First-principles data

[G₀W₀@r2SCAN] quartz-type boron orthophosphate: least direct gap by G0W0 from r2SCAN = 11.18 eV, excess of the least direct gap over the band gap by G0W0 from r2SCAN = 0.14 eV
[G₀W₀@r2SCAN] Pb2HgF6 (space group Cmce): least direct gap by G0W0 from r2SCAN = 5.64 eV, excess of the least direct gap over the band gap by G0W0 from r2SCAN = 0.51 eV
[G₀W₀@r2SCAN] Ga2 Ge1 O8 Si1 Sr1 (space group P-1, No. 2): least direct gap by G0W0 from r2SCAN = 6.70 eV, excess of the least direct gap over the band gap by G0W0 from r2SCAN = 0.03 eV
[G₀W₀@r2SCAN] phosphoric anhydride (P2O5) (space group I-4, No. 82): least direct gap by G0W0 from r2SCAN = 9.48 eV, excess of the least direct gap over the band gap by G0W0 from r2SCAN = 0.05 eV
[G₀W₀@r2SCAN] S1 Se1 Zr1 (space group P2_1/m, No. 11), start: r²SCAN: least direct gap by G0W0 from r2SCAN = 1.75 eV, excess of the least direct gap over the band gap by G0W0 from r2SCAN = 0.20 eV
[G₀W₀@r2SCAN] F23 H9 K3 O3 Sr1 V3 (space group P3, No. 143), start: r²SCAN: least direct gap by G0W0 from r2SCAN = 8.18 eV, excess of the least direct gap over the band gap by G0W0 from r2SCAN = 0.00 eV
[G₀W₀@r2SCAN] O9 S3 Sr1 (space group C2, No. 5): least direct gap by G0W0 from r2SCAN = 7.02 eV, excess of the least direct gap over the band gap by G0W0 from r2SCAN = 0.06 eV
[G₀W₀@r2SCAN] F22 H6 N1 Rb1 Si2 Sr1 (space group P1, No. 1): least direct gap by G0W0 from r2SCAN = 10.90 eV, excess of the least direct gap over the band gap by G0W0 from r2SCAN = 0.00 eV
[G₀W₀@r2SCAN] F20 In3 N1 O2 Rb1 Sc3 (space group Pm, No. 6), start: r²SCAN: least direct gap by G0W0 from r2SCAN = 7.97 eV, excess of the least direct gap over the band gap by G0W0 from r2SCAN = 0.00 eV
[G₀W₀@r2SCAN] Ba(VO)2F8·H2O (space group Fdd2), start: r²SCAN: least direct gap by G0W0 from r2SCAN = 7.62 eV, excess of the least direct gap over the band gap by G0W0 from r2SCAN = 0.00 eV
[G₀W₀@r2SCAN] Be2 N2 O7 (space group Pa-3, No. 205): least direct gap by G0W0 from r2SCAN = 4.96 eV, excess of the least direct gap over the band gap by G0W0 from r2SCAN = 0.00 eV
[G₀W₀@r2SCAN] cesium tantalum sulfide (CsTaS4) (space group Cm, No. 8), start: r²SCAN: least direct gap by G0W0 from r2SCAN = 2.91 eV, excess of the least direct gap over the band gap by G0W0 from r2SCAN = 0.00 eV